Simulation summary

- NbMo3Se2Te6 (P3m1): HSE06 magnetic moment per atom 0.1 Bohr magnetons per atom